Crystal & Space group & System & Theory & Remark & Calculated VBM–CBM gap [eV] & measured \\
\hline
rhombohedral Cs$_4$HgP$_2$ & R-3m, no. 166 & - & PBEsol & - & 0.8 & - \\
trigonal Bi$_2$O$_2$S (bismuth oxysulphide) & P-3m1, no. 164 & biaxial ε$_∥$ = -2%, (0001) plane & DD-r²SCANH & - & 2.4 & - \\
tetragonal Cu$_2$Se$_2$Sr & I4/mmm, no. 139 & in the unit cell of SrCu$_2$S$_2$ & PBEsol0 & - & 2.0 & - \\
tetragonal Ag$_2$CdZr & I-4m2, no. 119 & - & PBEsol & - & 0.0 & - \\
rhombohedral AlGa$_2$InO$_6$ & R-3, no. 148 & under 10 GPa pressure & r2SCAN & - & 3.7 & - \\
rhombohedral HNaSeZn & R-3m, no. 166 & biaxial ε$_∥$ = +1.5%, (11-20) plane & M06-SX & - & 3.6 & - \\
cubic Ba$_2$CrO$_6$Sb & Fm-3m, no. 225 & biaxial ε$_∥$ = +0.75%, (111) plane & TASK & doubtful: the k-points may have missed a band edge, or a crossing of bands & 0.8 & - \\
tetragonal CHfInSc$_2$ & P4/mmm, no. 123 & +1% axial strain in the [110] direction & HISS+SOC & - & 0.0 & - \\
Ta2O5 & C2/m & - & HSE06 & doubtful: a label or description may not fit the structure that was computed & 4.7 & Ta2O5 (phase not stated): band gap = 4.0 eV \\
cubic SnO (tin(II) oxide) & Fm-3m, no. 225 & - & LDA & - & 0.0 & SnO (P4/nmm): band gap = 0.7 eV (indirect, optical absorption) \\
NbW3 & Immm & - & rev-vdW-DF2 & - & 0.0 & - \\
Li3Ti3Ir3SnSi2 & Imm2 & +2.25% biaxial strain in the (100) plane & r2SCAN & - & 1.2 & - \\